## monoclinic SnCu2Na2S4 in C2/m
r2SCAN results
electrons per atom (filled shells, Cu 3d): 9.7
band centre from the Fermi level (filled shells, Cu 3d): -2.27 eV
electrons per atom (filled shells, Sn 5s): 1.3
band centre from the Fermi level (filled shells, Sn 5s): -8.43 eV
electrons per atom (filled shells, Sn 5p): 1.9
electrons per atom (filled shells, S 3p): 4.9

## orthorhombic MgBaAs2 in Fmm2
r2SCAN+rVV10 results
electrons per atom (filled shells, Ba 5p): 6.0
band centre from the Fermi level (filled shells, Ba 5p): -13.47 eV
electrons per atom (filled shells, As 4s): 1.8
band centre from the Fermi level (filled shells, As 4s): -10.34 eV
electrons per atom (filled shells, As 4p): 4.4
band centre from the Fermi level (filled shells, As 4p): -2.35 eV

## hexagonal Cu19La5P12 in P-62m
r2SCAN results
electrons per atom (filled shells, La 5d): 2.3
electrons per atom (filled shells, La 4f): 0.2
band centre from the Fermi level (filled shells, La 4f): -2.09 eV
electrons per atom (filled shells, Cu 3d): 9.7
band centre from the Fermi level (filled shells, Cu 3d): -3.35 eV
electrons per atom (filled shells, P 3p): 4.1

## C5H6N2O2 in Ibam
r2SCAN+rVV10 results
electrons per atom (filled shells, C 2p): 2.5
band centre from the valence band top (filled shells, C 2p): -5.45 eV
electrons per atom (filled shells, H 1s): 0.6
band centre from the valence band top (filled shells, H 1s): -5.72 eV
electrons per atom (filled shells, O 2p): 4.7
band centre from the valence band top (filled shells, O 2p): -2.94 eV

## tetragonal TaSiAs in P4/nmm
r2SCAN results
electrons per atom (filled shells, As 4p): 3.5
band centre from the Fermi level (filled shells, As 4p): -3.98 eV

## hexagonal SnBaGe in P63/mmc
r2SCAN results
electrons per atom (filled shells, Ba 5p): 5.9
band centre from the Fermi level (filled shells, Ba 5p): -14.48 eV
electrons per atom (filled shells, Sn 5s): 1.5
band centre from the Fermi level (filled shells, Sn 5s): -7.75 eV
electrons per atom (filled shells, Sn 5p): 3.0
band centre from the Fermi level (filled shells, Sn 5p): -3.06 eV

## orthorhombic La4AsP2O in Cmcm
r2SCAN+rVV10 results
electrons per atom (filled shells, As 4p): 3.9
band centre from the Fermi level (filled shells, As 4p): -2.20 eV
electrons per atom (filled shells, P 3p): 3.8
band centre from the Fermi level (filled shells, P 3p): -2.51 eV
electrons per atom (filled shells, O 2p): 4.7
band centre from the Fermi level (filled shells, O 2p): -4.72 eV

## monoclinic Pd3Ta4Te16 in C2/m
r2SCAN+rVV10 results
electrons per atom (filled shells, Pd 4d): 9.2
band centre from the Fermi level (filled shells, Pd 4d): -3.69 eV
electrons per atom (filled shells, Ta 5d): 4.0
band centre from the Fermi level (filled shells, Ta 5d): -2.90 eV
electrons per atom (filled shells, Te 5s): 1.8
band centre from the Fermi level (filled shells, Te 5s): -11.46 eV

## monoclinic CmZr2F12 in C2/m
r2SCAN results
electrons per atom (filled shells, F 2p): 5.5
band centre from the Fermi level (filled shells, F 2p): -1.94 eV

## GaHfMoO6 in P42nm
r2SCAN+U results
electrons per atom (filled shells, Ga 4s): 0.5
band centre from the valence band top (filled shells, Ga 4s): -6.43 eV
electrons per atom (filled shells, Ga 4p): 0.7
band centre from the valence band top (filled shells, Ga 4p): -4.65 eV
electrons per atom (filled shells, Hf 5d): 1.6
band centre from the valence band top (filled shells, Hf 5d): -4.00 eV

## monoclinic Ag3Cl4F in Cc
r2SCAN+rVV10 results
electrons per atom (filled shells, Ag 4d): 9.6
band centre from the valence band top (filled shells, Ag 4d): -2.82 eV
electrons per atom (filled shells, Cl 3p): 5.5
band centre from the valence band top (filled shells, Cl 3p): -2.88 eV
electrons per atom (filled shells, F 2p): 5.7
band centre from the valence band top (filled shells, F 2p): -3.78 eV

## rhombohedral Zn3La2Ca2 in R-3m
r2SCAN results
electrons per atom (filled shells, La 5d): 2.9
band centre from the Fermi level (filled shells, La 5d): -1.45 eV
electrons per atom (filled shells, La 4f): 0.2
band centre from the Fermi level (filled shells, La 4f): -0.86 eV
electrons per atom (filled shells, Zn 3d): 10
band centre from the Fermi level (filled shells, Zn 3d): -7.20 eV

## rhombohedral Ir12YB6 in R-3m
r2SCAN results
electrons per atom (filled shells, Y 4d): 1.8
band centre from the Fermi level (filled shells, Y 4d): -2.95 eV
electrons per atom (filled shells, Ir 5d): 7.8
band centre from the Fermi level (filled shells, Ir 5d): -3.89 eV
electrons per atom (filled shells, B 2p): 2.6
band centre from the Fermi level (filled shells, B 2p): -5.49 eV

## tetragonal Nb5SiB2 in I4/mcm
r2SCAN results
electrons per atom (filled shells, Nb 4d): 4.2
band centre from the Fermi level (filled shells, Nb 4d): -2.17 eV
electrons per atom (filled shells, Si 3p): 2.9
band centre from the Fermi level (filled shells, Si 3p): -3.14 eV
electrons per atom (filled shells, B 2p): 2.5
band centre from the Fermi level (filled shells, B 2p): -3.08 eV

## Sc2Pd4In3 in P-3m1
r2SCAN results
electrons per atom (filled shells, In 5p): 2.3
band centre from the Fermi level (filled shells, In 5p): -3.17 eV

## monoclinic Bi2PmK3Se6 in C2/m
r2SCAN+rVV10 results
electrons per atom (filled shells, K 3p): 6.0
band centre from the valence band top (filled shells, K 3p): -13.15 eV
electrons per atom (filled shells, Pm 5d): 1.8
electrons per atom (filled shells, Bi 6s): 2.0
band centre from the valence band top (filled shells, Bi 6s): -9.69 eV
electrons per atom (filled shells, Bi 6p): 2.2